Computed values

Within DFT-r2SCAN, Y$_{3}$Os in Pnma, No. 62 is found to have a bulk modulus of 67 GPa. Within DFT-r2SCAN, Rh2O2F3 in C2/c is found to have a largest spin moment within a sphere of 0.25 μB. PtBi2 in Pbca was studied in r2SCAN+rVV10, where its resistivity times mean free path along worst axis equals 43.5 ×10⁻¹⁶ Ω m². Within r2SCAN+SOC, InS in C2/m, No. 12 is found to have a valence spin splitting of 0.00 meV, a valence spin splitting coefficient α of 0.00 eV Å, a conduction spin splitting of 0.00 meV and a conduction spin splitting coefficient α of 0.00 eV Å.